Simulation summary

crystal, symmetry, system, method, ΔH_f [eV atom⁻¹]
VSiN2, "R-3m, No. 166", non-spin-polarized, r2SCAN, -0.78